Computed values

Formula & Case & Method & Remark & E_m(W_Ru–V_Ru) along [2-1-10] [eV] & E_m(W_Ru–V_Ru) along [01-10] [eV] \\
\hline
W diffusion along the coincidence interface of Ru(0001) with Si-terminated 3C-SiC(111) & matched at 4:3 surface cells, rotated by 30°, SiC strained by 1.4% and 1.4% & RPBE & the same calculation in r2SCAN missed its lab check; an idealized interface & 2.21 & 2.21 \\